Computed values

| formula | space group | case | functional | remark | ¹⁷O principal hyperfine coupling constant (smallest in magnitude) [MHz] | oxygen-17 hyperfine interaction tensor eigenvalue with the middle absolute value [MHz] | ¹⁷O principal hyperfine coupling constant (largest in magnitude) [MHz] | core contribution to the ¹⁷O Fermi contact term [MHz] |
|---|---|---|---|---|---|---|---|---|
| sapphire (Al2O3) | - | aluminum-site magnesium paired with aluminum-site germanium, charge -1, spin 1/2, about C3 symmetry, nucleus: O with 4 Al at 1.83 to 2.00 Å, 4.22 Å from the atom with the most spin, mean of 3 alike | HSE | this charge is never the stable one | -5.46 | -5.55 | -7.93 | 0.46 |
| A-La2O3 | - | oxygen-site vacancy paired with lanthanum-site zirconium, charge -2, spin 3/2, on the O site with 4 La at a mean 2.39 Å, about C3v symmetry, nucleus: O with 1 Zr at 2.06 Å and 3 La at 2.41 to 2.61 Å, 2.61 Å from the atom with the most spin, mean of 3 alike | HSE | - | 0.80 | -1.76 | -4.07 | 1.62 |
| HfO2 | Pca21 | oxygen self-interstitial paired with hafnium-site titanium, charge +1, spin 1/2, about C1 symmetry, nucleus: O with 1 Ti at 1.99 Å and 2 Hf at 2.09 to 2.12 Å, 3.34 Å from the atom with the most spin | HSE | this charge is never the stable one; the electron may be partly the host's own | -0.34 | -0.49 | -10.9 | 2.80 |
| monoclinic ZrO2 | P21/c | Al on Zr's site next to C on O's site, charge 0, spin 1/2, on the O site with 3 Zr at a mean 2.09 Å, about C1 symmetry, nucleus: O with 1 C at 1.45 Å and 3 Zr at 2.15 to 2.29 Å, 1.45 Å from the atom with the most spin | HSE | this charge is never the stable one | 3.43 | 5.84 | -35.4 | 9.91 |
| HfSiO4 | I41/amd | B on Si's site next to P on Si's site, charge -1, spin 1/2, about C1 symmetry, nucleus: O with 1 P at 1.68 Å and 2 Hf at 2.11 to 2.14 Å, 1.68 Å from the atom with the most spin | HSE | this charge is never the stable one | -121 | -123 | -203 | 19.8 |